Simulation summary

DFT (PBEsol) run on BaNa2S2 (P-3m1, #164), neutral V_Na center, calculated in a cell of 30 atoms finished: avg. 1NN radial relaxation around the defect (+ outward, − inward) = 0.150 angstrom, maximum host-atom displacement = 0.264 angstrom
PBE+D3(BJ) run on Hf2S3Te (P3m1), neutral S vacancy (site 2 of 3), 24-atom cell finished: avg. 1NN radial relaxation around the defect (+ outward, − inward) = -0.013 angstrom, maximum host-atom displacement = 0.068 angstrom